HSE06 on r2SCAN geometries predicts that an O atom (bonded to 1 In, 2 Ga and 1 Zn; 2.94 Å from the defect) at an O vacancy holding two H (charge +2; as one H on metal and a hydroxyl; the missing O was bonded to 3 In and 1 Ga; nearest metals In at 2.1 Å, In at 2.2 Å, Ga at 2.3 Å, In at 2.4 Å and Ga at 3.4 Å) in glassy InGaZnO4 (remark: such values missed their lab check; a learned potential made the glass; the sign means little, as η is near 1) has a NQCC C_Q for ¹⁷O of -1.21 MHz.